Computed values

- B19 MoRh: LAK (remark: not checked against measurements; the lattice has imaginary phonons at 295 K in one or more functionals) ρ₀λ product along a (constant mean free path approximation) 6.80 ×10⁻¹⁶ Ω m², ρ₀λ product along b (constant mean free path approximation) 5.20 ×10⁻¹⁶ Ω m², product of bulk resistivity and electron mean free path for current along c, with constant mean free path 7.17 ×10⁻¹⁶ Ω m², product of bulk resistivity and electron mean free path, averaged over current directions, with constant mean free path 6.27 ×10⁻¹⁶ Ω m²
- Hf3 Si2 (space group P4/mbm), structure optimized with r2SCAN: LAK ρ₀λ product along a (constant mean free path approximation) 18.2 ×10⁻¹⁶ Ω m², product of bulk resistivity and electron mean free path for current along c, with constant mean free path 12.6 ×10⁻¹⁶ Ω m², product of bulk resistivity and electron mean free path ρ0λ (constant λ, conductivity averaged over directions) 15.9 ×10⁻¹⁶ Ω m²